Simulation summary

| Compound | Symmetry | Case | Functional | Remark | Result |
|---|---|---|---|---|---|
| ordered W0.5Mo0.5Se2 | Pmma, no. 51 | +2% biaxial strain in the (100) plane, other dimensions held | PBE+D3(BJ) | - | E(ε) − E(0) 10.46 meV per atom; mean in-plane stress (negative in compression) 4.276 GPa |
| cubic TaAgO3 | - | -3% biaxial strain in the (001) plane | CHGNet 0.3.0 (machine-learned potential) | - | E(ε) − E(0) 33.99 meV per atom; mean in-plane stress (negative in compression) -15.02 GPa |
| TaAsO5 | Pnma, no. 62 | +3.6% shear strain between [100] and [001] | PBE | - | E(ε) − E(0) 2.528 meV per atom; shear stress τ 1.509 GPa |
| AlInGa2O6 | P-3m1 | +1.5% biaxial strain in the (10-10) plane | PBEsol | doubtful: it includes the strain energy of another functional's geometry | E(ε) − E(0) 6.846 meV per atom |
| C54 TiSi2 | Fddd | +2.25% biaxial strain in the (001) plane | PET-OMAD-S (machine-learned potential) | - | E(ε) − E(0) 11.87 meV per atom; mean in-plane stress (negative in compression) 5.877 GPa |
| ZrLa4Si2O12 | R-3, no. 148 | -0.8% biaxial strain in the (0001) plane | SevenNet-l3i5+D3(BJ) (machine-learned potential) | - | E(ε) − E(0) 1.430 meV per atom; mean in-plane stress (negative in compression) -2.443 GPa |
| Sn4PbS5 | I4/mmm, no. 139 | +1.6% biaxial strain in the (001) plane, other dimensions held | WC | - | E(ε) − E(0) 6.372 meV per atom; mean in-plane stress (negative in compression) 2.464 GPa |
| TiAlHf2C4 | Pmmm, no. 47 | +1% uniaxial strain along [100] | PET-OMAD-S (machine-learned potential) | - | E(ε) − E(0) 1.280 meV per atom; stress along the uniaxial loading direction (positive for tension) 3.653 GPa |
| ordered Ge0.4Si0.6 | Imm2, no. 44 | -0.5% uniaxial strain along [001] | PBEsol | - | E(ε) − E(0) 0.193 meV per atom; stress along the uniaxial loading direction (positive for tension) -0.551 GPa |
| AgPd6AuSn4 | C2/m | +1% biaxial strain in the (001) plane | PET-OMAD-S (machine-learned potential) | - | E(ε) − E(0) 0.768 meV per atom; mean in-plane stress (negative in compression) 0.744 GPa |
| MnLiAsO4 | I-4, no. 82 | +1.6% uniaxial strain along [001], other dimensions held | PET-OMat-S (machine-learned potential) | - | E(ε) − E(0) 0.644 meV per atom; stress along the uniaxial loading direction (positive for tension) 0.913 GPa |
| ordered Sc0.5Al0.5N | R3m, no. 160 | +1.5% biaxial strain in the (10-10) plane, other dimensions held | PET-OMat-S (machine-learned potential) | - | E(ε) − E(0) 6.619 meV per atom; mean in-plane stress (negative in compression) 5.360 GPa |
| Sn2NiCo | Pmm2, no. 25 | +2.4% uniaxial strain along [100] | MACE-MPA-0 (machine-learned potential) | doubtful: it relaxed to a cell whose proportions differ from the given one's by over 8% | E(ε) − E(0) 0.677 meV per atom; stress along the uniaxial loading direction (positive for tension) 0.568 GPa |
| CSi3 | P3m1, no. 156 | +2.4% biaxial strain in the (0001) plane, other dimensions held | Tersoff (force field) | - | E(ε) − E(0) 15.08 meV per atom; mean in-plane stress (negative in compression) 6.559 GPa |
| ScGeSe2I | I-4m2, no. 119 | -2.4% biaxial strain in the (001) plane, other dimensions held | SevenNet-l3i5 (machine-learned potential) | - | E(ε) − E(0) 8.552 meV per atom; mean in-plane stress (negative in compression) -1.896 GPa |
| Al4AgNi3 | Cmmm, no. 65 | +1.5% biaxial strain in the (001) plane, other dimensions held | CHGNet 0.3.0 (machine-learned potential) | - | E(ε) − E(0) 4.867 meV per atom; mean in-plane stress (negative in compression) 3.862 GPa |
| Ga4In4S3Se5 | P3m1, no. 156 | +4.5% shear strain between [1-100] and [0001] | PBE+D3(BJ) | - | E(ε) − E(0) 1.280 meV per atom; shear stress τ 0.304 GPa |
| Nb4CN3 | Pmm2, no. 25 | +3.38% shear strain between [100] and [001] | PET-MAD-S 1.6 (machine-learned potential) | - | E(ε) − E(0) 6.487 meV per atom; shear stress τ 5.622 GPa |
| ordered Hf0.125Ti0.875N | P2/m, no. 10 | -1% biaxial strain in the (100) plane | GFN1-xTB (tight binding) | - | E(ε) − E(0) 1.930 meV per atom; mean in-plane stress (negative in compression) -4.152 GPa |
| NbTaTiC3 | P3m1, no. 156 | +0.75% biaxial strain in the (10-10) plane | MACE-MPA-0 (machine-learned potential) | - | E(ε) − E(0) 2.385 meV per atom; mean in-plane stress (negative in compression) 4.624 GPa |
| NiCo2RuSi8 | R3m, no. 160 | +1% biaxial strain in the (10-10) plane | PET-OMat-S (machine-learned potential) | - | E(ε) − E(0) 1.539 meV per atom; mean in-plane stress (negative in compression) 1.835 GPa |
| LiCo6P4 | P-6m2 | -3% biaxial strain in the (11-20) plane | PBE | doubtful | E(ε) − E(0) 24.60 meV per atom |
| CuAg2Co3 | P3m1, no. 156 | +0.8% biaxial strain in the (0001) plane | MACE-MPA-0 (machine-learned potential) | - | E(ε) − E(0) 1.594 meV per atom; mean in-plane stress (negative in compression) 2.283 GPa |
| In2Sc2YN5 | R3m, no. 160 | +2% biaxial strain in the (0001) plane, other dimensions held | PBEsol | - | E(ε) − E(0) 13.68 meV per atom; mean in-plane stress (negative in compression) 8.695 GPa |
| NbTaSc2O8 | P2, no. 3 | +2.25% shear strain between [010] and [100] | PBE | - | E(ε) − E(0) 1.135 meV per atom; shear stress τ 1.361 GPa |
| ordered Sn0.5Si4.5C | Cm, no. 8 | -1% uniaxial strain along [010] | LDA | doubtful | E(ε) − E(0) 1.087 meV per atom |
| hexagonal BN | - | +5.4% shear strain between [1-100] and [11-20] | rev-vdW-DF2 | - | E(ε) − E(0) 27.73 meV per atom; shear stress τ 18.29 GPa |
| NbTaLi2O6 | R-3, no. 148 | +2% biaxial strain in the (0001) plane, other dimensions held | SevenNet-l3i5 (machine-learned potential) | - | E(ε) − E(0) 7.919 meV per atom; mean in-plane stress (negative in compression) 5.447 GPa |
| MgCaSi2O6 diopside | - | +1.5% uniaxial strain along [010], other dimensions held | PBE | - | E(ε) − E(0) 1.196 meV per atom; stress along the uniaxial loading direction (positive for tension) 2.306 GPa |
| ZnSmSi | P4/nmm, no. 129 | -1.5% uniaxial strain along [100] | SevenNet-0 (machine-learned potential) | - | E(ε) − E(0) 0.720 meV per atom; stress along the uniaxial loading direction (positive for tension) -0.761 GPa |
| Pt2Ru2GeSi3 | Pm | -1.5% biaxial strain in the (001) plane | PBE | - | E(ε) − E(0) 6.449 meV per atom; mean in-plane stress (negative in compression) -4.713 GPa |
| ordered Sn0.5Si0.5O2 | Cmmm, no. 65 | -1.5% biaxial strain in the (010) plane | rigid-ion Morse (force field) | - | E(ε) − E(0) 10.20 meV per atom; mean in-plane stress (negative in compression) -11.15 GPa |